First-principles data

Crystal, Space group, Method, Electron band mass [m₀]
CdZrBr6, P-31c, r²SCAN+rVV10, 3.40